When Os at the Si position in cubic RuSi in #221 is calculated with DFT (r2SCAN), the net Bader charge of osmium is -0.01 e, the Os site moment, m(Os) is 1.49 μ_B, the defect relaxation volume is 6.3 Å3, the shortest osmium-ruthenium distance is 2.57 Å and the shortest osmium-silicon distance is 2.92 Å. When a 6-atom Mn cluster on Si(111), with one CH3 on each top Si atom (lowest form found, unreacted with the surface) is calculated with HSE06+D3(BJ)//r2SCAN+rVV10 (remark: the same calculation in r2SCAN+rVV10 missed its lab check; may include a change of the surface itself; includes a change of depth between the clusters; another search's cluster is lower in this method; rests on an intact structure that is metastable against reacting with the surface; its magnetic state differs between methods), the fragmentation energy into adsorbed clusters of 4 and 2 atoms is 2.27 eV. When gaseous SiH3(CF3) (name: (trifluoromethyl)silane) is calculated with binary-encounter-Bethe (BEB) theory on G0W0 levels//ωB97X-D3(BJ) (remark: this method missed its lab check), the σ_max (total electron-impact ionization) is 8.91 Å². When the band of the Si-O stretch of O bonded to Hf and Si (mixed with the Si-O stretch of OH bonded to Si; the higher in wavenumber of 2 such; one mode per cell) at the reacting site after the step O-H* + (O)2Hf(C5H5)(NMe2)* → (O)3Hf(C5H5)* + HNMe2 (earlier: HfCp(NMe2)3 binds at O-H and loses NMe2 as HNMe2, then the grafted group loses NMe2 as HNMe2 to another O-H) on amorphous SiO2 with 4.1 OH/nm² (cell area 1.5 nm²) is calculated with DFT (PBEsol) (remark: one small patch, and a learned potential made the glass; the product may have lower forms), the mean bond length ⟨r⟩ of the stretching bonds is 1.626 Å. When Al on C's site next to interstitial C in C in Fd-3m (charge -2, spin 1/2, about Cs symmetry, nucleus: C with 3 C at 1.32 to 1.44 Å and 1 Al at 2.04 Å, part of the defect, 1.32 Å from the atom with the most spin) is calculated with r2SCAN on HSE06 geometries, the Voronoi spin population of the atom is -0.004 electrons. We ran LC-ωPBE-D3(BJ)/SMD//B3LYP-D4 on Si–Si bond oxidation in Si(SiH3)F2-SiH3 (Si cluster model) by aqueous HO2⁻ (reactants plus 2 explicit H2O, etchant conc. 1 M, multistep oxidative route) (remark: this method missed its lab check; in ωB97M-V/SMD it lies below a neighboring minimum, so is no barrier from that side) and found that its first transition-state free energy referenced to the reactants at infinite separation (silicon–oxygen bond formation, 25 °C) is 28.3 kJ mol⁻¹. When vanadium at the Al position in hexagonal Ti2AlC in #194 is calculated with DFT (r2SCAN), the net Bader charge of vanadium is -0.33 e, the V site moment, m(V) is 2.37 μ_B, the defect relaxation volume is -0.7 Å3, the shortest vanadium-titanium distance is 2.88 Å and the shortest vanadium-aluminum distance is 3.02 Å. We ran PBE0-D3(BJ)//ωB97X-D3(BJ) on the protonolysis channel of the gas-phase RhF6 + (CH3)3CNH2 reaction leading to Rh((CH3)3CNH)F5 + HF (remark: the same calculation in ωB97M-V missed its lab check on activation energies) and found that its enthalpic barrier on the quartet potential energy surface at 298 K with respect to infinitely separated reactants is -72.4 kJ mol⁻¹.